Computed values

Crystal  Symmetry  Theory  Remark  Result
Cs2KRbAg2P2  Pm, #6  r2SCAN meta-GGA  -  mean interatomic distance between silver and its 2 nearest neighbouring atoms 2.448 Å
PdCuSbO  P4/nmm  MS-PBEl  -  density of electronic states g(E) within roughly 0.2 eV on either side of the Fermi level 0.548 states/eV per atom
SnPt3S6Se2  P3m1, #156  rVV10  -  mean atomic volume 20.9 Å³/atom
HgZn5Se6  C222, #21  r2SCAN meta-GGA  -  ΔE_f -0.74 eV per atom
ScPtAs  F-43m, #216  HSE06 hybrid DFT  -  calculated minimum direct band gap 0.151 eV
CoAu5  Cmmm, #65  r2SCAN meta-GGA  not the ground state  density of electronic states g(E) within roughly 0.2 eV on either side of the Fermi level 0.314 states/eV per atom; spin polarization around the Fermi energy -19.19 %; maximum site-projected spin moment 2.060 μ_B
In5P4As  R3m  AM05  -  m_h* (harmonic average over directions) 0.084 mₑ
Ca2Au2Ga  C2/m, #12  r2SCAN+D4+SOC  -  density of electronic states g(E) within roughly 0.4 eV on either side of the Fermi level 0.443 states/eV per atom